Computed values

[r2SCAN meta-GGA] orthorhombic AgCu4CoSn2 in Pmm2, +2% biaxial strain in the (010) plane, other dimensions held: magnetic moment = 0.21 μB per atom